DFT results

[r2SCAN+rVV10] wurtzite-type Al₀.₆₇Sc₀.₃₃N(0001) capacitor with Ir-terminated IrAl(001) electrodes at zero bias, 8 cation planes thick, ordered alloy with zigzag chains of the rarer cation, CsCl-type IrAl strained to fit the film, abrupt single-domain model, polarized from bottom to top, with one N moved from the film's outermost layer into the electrode at the top interface, one per 83 Å², neutral cell (remark: not checked against measurements; the electrode is strained by up to 5.7%): d(vacancy–nearest Sc) after relaxation = 2.21 Å, d(vacancy–nearest Ir) after relaxation = 1.88 Å, d(vacancy–nearest Al) after relaxation = 2.03 Å, optimised nearest-neighbour separation of the displaced nitrogen from iridium = 2.06 Å, optimised nearest-neighbour separation of the displaced nitrogen from aluminum = 1.96 Å